Crystal  System  Method  Theoretical lowest direct band-gap energy E_dir [eV]
SiO2  (10-10) film, about 7 Å thick, with Se for the outermost O  HSE06@PBE  2.559